Simulation summary

According to RPA@r²SCAN, NbMo4Si [Amm2] has an enthalpy of mixing ΔH_mix from the Cmmm end members Nb5Si and Mo5Si of -23.44 meV/atom.